[r²SCAN ΔSCF] diamond-cubic Ge (space group Fd-3m), Bi on Ge's site next to Si on Ge's site, at the measured lattice, charge +1, atom: Ge with 3 Ge at 2.44 Å and 1 Bi at 2.69 Å, 2.7 Å from the defect (remark: such values missed their lab check; one k-point can split like atoms by about 0.3 eV): Ge 2p core-electron binding energy shift (ΔCEBE) relative to the pristine lattice = 0.36 eV, initial-state contribution to the Ge 2p core-level shift relative to the perfect crystal = 0.41 eV, final-state term of the Ge 2p CLS (referenced to the defect-free bulk) = -0.05 eV
[r²SCAN] Si3Ge (P-4m2) with P on 1.04% of the Si sites (3.8×10²⁰ cm⁻³), ordered alloy, periodic array of neutral dopants, site beside 4 Si, at the undoped r2SCAN lattice, site symmetry -42m, no spin-orbit coupling (remark: the same calculation in HSE06 missed its lab check; another form is close in energy, and other methods may prefer it): theoretical shift in band-gap energy when the undoped host is given as many electrons, balanced by a uniform positive background charge = 0.000 eV
[r²SCAN] Al₈SbAs₇ (space group No. 216), C interstitial (Cᵢ), ordered alloy: QTAIM charge of the C atom with the defect in the +1 charge state = -1.78 e, QTAIM charge of the C atom with the defect in the 0 charge state = -1.77 e, QTAIM charge of the C atom with the defect in the -1 charge state = -2.33 e, QTAIM charge of the C atom with the defect in the -2 charge state = -2.42 e
[r²SCAN] excess chlorine atom in a-Ta₅₀N₃₂O₁₈, most stable position in a single cell, tantalum neighbors at 2.47, 2.55, 2.75 and 2.77 Å (remark: a most stable site has a host atom moved to another place, and a lower one may have been missed; a learned potential made the glass): lowest of the three local vibrational mode (LVM) frequencies of Cl in the frozen host = 216 cm-1, vibrational wavenumber of Cl in the frozen host (intermediate of three modes) = 257 cm-1, chlorine vibrational wavenumber in the fixed host (highest of three modes) = 280 cm-1
[r²SCAN] hexagonal lanthanum(III) oxide (space group No. 164), Y–Zr defect pair (YLa–ZrLa), charge -1, atom: O with 1 Zr at 2.16 Å, 1 Y at 2.21 Å and 2 La at 2.42 Å, 2.2 Å from the defect: net Bader charge on O in the ground state = -1.41 e, shift in the QTAIM atomic charge of O from its value in the defect-free crystal = -0.05 e
[r²SCAN molecular dynamics] rearranged a-Si₃N₄ + F + NH system, one impact of a neutral 50 eV Ar atom, normal incidence, impact parameters 0.33 Å to H (1.0 Å deep) and 0.78 Å to N (1.8 Å deep), slab at 0 K, depth measured from the topmost host atom, positive inward (remark: one trajectory, not a mean; a learned potential made the glass): potential energy gained by the system at time 24 fs = 14.82 eV, potential energy gained by the system at time 30.1 fs = 16.32 eV, potential energy gained by the system at time 44.2 fs = 24.68 eV, potential energy gained by the system at time 77.4 fs = 25.68 eV, potential energy gained by the system at time 198.6 fs = 22.74 eV, potential energy gained by the system at time 279.6 fs = 17.41 eV
[LAK on r²SCAN geometries] a-In-Ga-O (cation ratio In:Ga = 2:1), O atom (bonded to 2 In and 1 Ga; 3.14 Å from the defect) at an O vacancy (charge +2; the missing O was bonded to 3 In; nearest metals In at 2.2 Å, In at 2.3 Å, In at 2.5 Å, In at 3.4 Å and In at 3.4 Å) (remark: such values missed their lab check; a learned potential made the glass): electric quadrupole coupling constant C_Q of the O-17 nucleus = 5.40 MHz
[RPBE//rev-vdW-DF2] the reaction SiH3CH3* → SiH2CH3* + H* on Si-terminated hexagonal MoSi2(10-11) (remark: not checked against measurements): reaction energy relative to isolated adsorbed species, without coadsorbate interactions = -0.71 eV
[HSE] monoclinic HfO2 (space group P21/c), Nb on Hf's site next to interstitial F, charge -2, spin 1, about C1 symmetry, nucleus: Nb with 7 O at 2.07 to 2.33 Å, part of the defect and with the most spin (remark: transition-metal guests' couplings missed their lab check; the orbital term is left out, and may be large): anisotropic hyperfine constant b of ⁹³Nb (A∥ = a + 2b) = 18.9 MHz
[r²SCAN on r²SCAN+rVV10 geometries] amorphous InGaZnO₄ network, one Kr atom, at one cell's bottleneck, in a ring of 3 Ga, 2 In, 1 Zn and 6 O atoms, centred 0.95 Å from the nearest atom of the undisturbed glass, closest contact Kr to Zn 2.45 Å (remark: not checked against measurements; a learned potential made the glass; bonds of the glass change; one of the path's saddles is unconfirmed, so the barrier may be too low; a lower path may be missing): gas permeation barrier, taken as the maximum insertion energy along the easiest path through the glass with respect to the free gas = 4.65 eV
[rev-vdW-DF2] NH₂ adsorbed on Ir(111) already carrying 7.8 CO adsorbates per square nanometre, in-plane cell area 1.03 nm² (remark: this method missed its lab check on clean surfaces; the layer rearranges into a higher form than its reference, and a lower one may exist): formation energy relative to NH₃(g) and H₂(g) = -0.15 eV, E_ads − E_ads(clean surface), positive if weaker = 0.35 eV
[harmonic transition-state theory on RPBE//rev-vdW-DF2] the reaction RuCl2(CO)3* + H* → RuCl(CO)3* + HCl* on Ru(0001) (remark: the path's real top is probably higher; only an estimate, as no saddle converged): log10 of the forward reaction rate per site in s⁻¹ at unit coverages and 200 °C = -3.2, log10 of the forward reaction rate per site in s⁻¹ at unit coverages and 300 °C = -0.3, log10 of the forward reaction rate per site in s⁻¹ at unit coverages and 400 °C = 1.7
[TASK on r²SCAN+rVV10 geometries] 2H-MoSe2 (P63/mmc) with Re on 4.17% of the Mo sites (6.7×10²⁰ cm⁻³), bulk layered crystal, periodic array of neutral dopants, at the undoped r2SCAN+rVV10 lattice, no spin-orbit coupling (remark: not checked against measurements): free-electron-to-donor ratio n/N_D = 1
[PBEsol ΔSCF on r²SCAN+rVV10 geometries] clean Au(111), surface Au atom (bonded to 9 Au, and to Mo of the adsorbate; level with the adsorbate-free surface's top heavy atom; Au-Au 2.82 to 2.97 Å, Au-adsorbate Mo 3.12 Å) beside the adsorbed product of the step MoCl5 → MoCl4* + Cl*, coverage = 0.86/nm2 (remark: its lab check passed, but had no case like this; the real surface's full reconstruction is left out; the product may have lower forms): BE(Au 4f7/2) relative to the Fermi edge with single-line experimental calibration = 83.72 eV, Au 4f7/2 CLS relative to the substrate component = -0.22 eV
[binary-encounter-Bethe (BEB) theory on G0W0 levels//ωB97X-D3(BJ)] gaseous Mo(EtCp)2H2, name: bis(ethylcyclopentadienyl)dihydridomolybdenum (remark: not checked against measurements): Maxwell-averaged electron ionisation rate coefficient ⟨σv⟩ at T_e = 2 eV = 2.9e-15 m³/s, Maxwell-averaged electron ionisation rate coefficient ⟨σv⟩ at T_e = 3 eV = 1.6e-14 m³/s, Maxwell-averaged electron ionisation rate coefficient ⟨σv⟩ at T_e = 5 eV = 8e-14 m³/s, Maxwell-averaged electron ionisation rate coefficient ⟨σv⟩ at T_e = 10 eV = 3.5e-13 m³/s
[RPBE] Ni diffusion along the Σ3 (112)[1-10] symmetric tilt grain boundary in fcc Al (remark: the same calculation in r2SCAN missed its lab check; may depend on the cell's width): diffusion activation energy along [111̄], including any defect formation = 1.29 eV, minimum activation energy over directions, referenced to bulk diffusion = -0.74 eV, activation enthalpy of s·δ·D_gb relative to volume diffusion, lowest-energy direction = -1.27 eV
[r²SCAN] Cd substituting for Ti at the (11-21)[1-100] symmetric tilt grain boundary in hcp Ti, GB area per Cd atom 0.25 nm², pulled perpendicular to the GB at 0 K with Poisson contraction suppressed, GBs spaced 13 Å apart in a 36-site bicrystal of minimum transverse size 5.1 Å (remark: not checked against measurements; a lower structure of the boundary may exist; the cell's two boundaries interact; the boundary hardly binds this guest, so it's unlikely to reach this coverage; a lower magnetic state may have been missed; usually a few % past an instability): peak normal stress σ_max in an ab initio tensile test = 14.6 GPa
[DD-r²SCAN + one-dimensional multiphonon theory with HSE06 coupling] ZrSiO4 (space group I41/amd), N on O's site, net spin 1 μB at charge +2 and 0 μB at charge +1, in a metastable form at charge +2 (remark: one charge is never the lowest (negative U); the same atoms are lower as another defect; from an extrapolated curve; such values missed their lab check badly, and real capture can be far faster): direct MPE hole capture cross section at 300 K (initial charge +1) = 3.7e-18 cm²
[GGA-PBEsol] hydroxylated α-Al₂O₃(0001) with a bridging OH density of 15.3 nm⁻², band of the bend of OH bonded to two Al (the 2nd highest in wavenumber of 3 such; one mode per cell) at the reacting site after the step O-H* + O-Hf(OH)3* → (O)2Hf(OH)2* + H2O (earlier: HfCl4 binds at O-H and loses Cl as HCl, then H2O replaces the grafted group's Cl with OH, releasing HCl (three times)), in-plane cell area of 1.4 nm² (remark: such values missed their lab check in r2SCAN+rVV10; the product may have lower forms): band position (harmonic approximation) = 912 cm-1
[G₀W₀@r²SCAN + r²SCAN relaxation energies] Zn₇MgSe₈ (space group No. 216), Zr atom occupying a Zn lattice site (ZrZn), ordered-alloy cell, site 4b, Se coordination number 4, mean interatomic distance to these Se atoms 2.47 Å (remark: less sure for a partly filled d or f shell; the host's gap may be too narrow; not converged with the cell's size; not checked against measurements): ε(2+/+) − E_v = 1.74 eV
[HSE] MgO (space group Fm-3m), Al on Mg's site next to F on O's site, in its lowest form at each charge (remark: not checked against measurements): relaxation volume in charge state 0 = 10.2 Å³, min. slope of formation energy vs. (001) biaxial tensile strain across orientational variants of the defect, charge 0 = -191 meV/%, max. slope of formation energy vs. (001) biaxial tensile strain across orientational variants of the defect, charge 0 = -52 meV/%, strain sensitivity of the defect formation energy under [110] uniaxial tensile stress, signed minimum over orientations (q = 0) = -113 meV/%, maximum ∂E_form/∂ε over orientations, uniaxial tension along [110] with lateral relaxation, charge state 0 = -21 meV/%
[HSE06 on r²SCAN geometries] a-Ga-Zn-O (cation ratio Ga:Zn = 1:2), O atom (bonded to 2 Ga and 2 Zn; 3.33 Å from the defect) at an O vacancy (charge +2; the missing O was bonded to 2 Ga and 1 Zn; nearest metals Zn at 2.8 Å, Ga at 2.9 Å, Ga at 3.0 Å, Zn at 3.0 Å and Ga at 3.3 Å) (remark: such values missed their lab check; a learned potential made the glass; includes a lasting rearrangement of the glass): electric quadrupole coupling constant C_Q of the O-17 nucleus = -3.12 MHz
[TASK on r²SCAN+rVV10 geometries] shorted capacitor of wurtzite AlN (0001) on Pt(111) and under Ti-ended TiN(111), 8 cation planes thick, fcc Pt and rock-salt TiN strained to fit the film, abrupt single-domain model (remark: not checked against measurements; an electrode reconstructed): change in mean electron barrier of both interfaces on polarization reversal (P_up − P_down) = 0.28 eV
[DD-RSH-CAM] Si (silicon), substitutional Na dopant (NaSi): nearest-neighbour Na–Si distance, charge state +2 = 2.75 Å, Na displacement from the ideal lattice site, charge state +2 = 0.42 Å
[r²SCAN+rVV10] substrate-free ZrO₂ film with a thickness of 6 cation layers, cut parallel to the (111) plane of the polar Pca21 crystal, polar axis c, with 1 × (OH⁻ added on the positive face and H⁺ added on the negative face), doped with 2 N for O and 1 O vacancy per 46 Å² cell, dopants in the middle layers (remark: not checked against measurements; the doped film is only metastable; sensitive to the arrangement of H; the k-mesh can miss a band edge): ionization energy at the positive polar face = 6.54 eV, VBM depth below the vacuum level of the negative polar face = 5.92 eV, electron affinity of the positive polar surface = 2.67 eV, electron affinity E_vac − E_C on the side with negative bound polarization charge = 2.05 eV, theoretical E_g (counting any surface states) = 3.87 eV
[PBEsol ΔSCF on HSE06 geometries] Si₃N₄ with an overlayer of SiO₂, Si atom (bonded to 1 O at 1.65 Å, 2 N at 1.72 to 1.73 Å and 1 Si at 2.30 Å; 1.4 Å from the defect's centre; 1.2 Å into the amorphous Si3N4 from the interface) at an O vacancy (charge 0; 0.2 Å into the amorphous SiO2 from the interface) in a stack (remark: atoms' shifts narrowly missed their lab check; one small model of the interface; the frozen core made Si's shifts 12% too large in test molecules): core-level shift (CLS) of Si 2p from its mean binding energy inside the pristine (defect-free) amorphous Si₃N₄ = -0.32 eV, Si 2p initial-state shift with respect to the average binding energy in the interior of the amorphous Si₃N₄ without the defect = -0.39 eV, core-hole relaxation contribution to the Si 2p chemical shift vs. the defect-free a-Si₃N₄ interior average = 0.07 eV
[B3LYP-D4/C-PCM] the second transition state in the aqueous cleavage of the Zr-O bond of ZrF3-OSi(OH)3 (a cluster model of a silicate of Zr) by HF with H3O⁺, 3 further explicit waters, etchant at 1 mol/L, its parts already together, a path on which the metal first binds the new group; at this point: H transfer: distance between the central Zr and the leaving O = 2.024 Å, magnitude of the imaginary wavenumber = 111 cm-1
[rev-vdW-DF2] reaction chd* → cyclo[CH2CHCHCHCHCH]* + H* on Rh(111) precovered with 2.5 Me-amd per nm², 1.57 nm² cell, Me-amd: N,N'-dimethylacetamidinate, chd: 1,3-cyclohexadiene: length of the breaking C-H bond in the transition state = 1.31 Å, TS imaginary mode frequency with a frozen slab (absolute value) = 245 cm-1, net Bader charge of the adsorbate at the transition state = -0.21 e, zero-point energy correction to the forward activation energy = -0.12 eV
[HSE] interstitial H near the interface of Hf0.5Zr0.5O2/SiO2 on Si(001), 2.1 Å into the amorphous SiO2 from interface 2, the first interface of SiO2 with Hf0.5Zr0.5O2, bonded to 1 O at charge +1, bonded to 1 Hf at charge -1 (remark: one site in one model; not converged with the cell's size; this method missed its lab check): trap energy E_T − E_V for the +1/-1 transition, referenced to the Si valence band = 0.30 eV, (+1/-1) charge transition level below the CBM of Si = 0.83 eV, E(+1/-1) − E_V, with E_V of amorphous SiO₂ = 3.93 eV, (+1/-1) charge transition level below the CBM of amorphous SiO₂ = 3.54 eV, E(+1/-1) − E_V, with E_V of amorphous Hf₀.₅Zr₀.₅O₂ = 3.40 eV, (+1/-1) charge transition level below the CBM of amorphous Hf₀.₅Zr₀.₅O₂ = 1.91 eV
[r²SCAN+rVV10] bare Ta(110), surface Ta atom (bonded to H and 10 Ta, and to C and O of the adsorbate; 0.1 Å above the adsorbate-free surface's top heavy atom) beside reacted AlMe2(OiPr) (split into C5H12AlO (on Ta) and H (on Ta)), coverage 0.81 per nm² (remark: other products may be lower): tantalum–hydrogen bond length = 2.26 Å, min. Ta-Ta bond distance = 2.84 Å, longest Ta–Ta bond length = 3.42 Å, length of the Ta-C bond to the adsorbed species = 2.41 Å, length of the Ta-O bond to the adsorbed species = 2.44 Å
[DD-PBE0 on HSE06 geometries] HfZrO₄ (HZO) (space group No. 7), Al–Al defect pair (AlHf–AlZr), polar orthorhombic phase, Hf and Zr in alternate (001) planes, charge -1, spin 1/2, about C1 symmetry, nucleus: Hf with 7 O at 2.00 to 2.42 Å, 2.42 Å from the atom with the most spin (remark: this charge is never the stable one; the isotropic part lacks core polarization): isotropic component of the ¹⁷⁷Hf hyperfine tensor = -10.7 MHz, dipolar ¹⁷⁷Hf hyperfine coupling constant T (A∥ = a_iso + 2T) = -0.36 MHz
[LDA on r²SCAN+rVV10 geometries] a free-standing (001) film of 6 cation layers cut from monoclinic (P21/c) Hf0.5Zr0.5O2, Hf and Zr in alternate planes, 2×1 cell, bare, doped with 2 La for Hf and 1 O vacancy per 53 Å² cell, dopants in the outermost cation layer at the face with the lower vacuum level before doping (remark: the same calculation in r2SCAN+rVV10 missed its lab check; includes a lasting rearrangement of the host): ΔE_seg referenced to the film's central layers (negative if exothermic) = -1.307 eV per La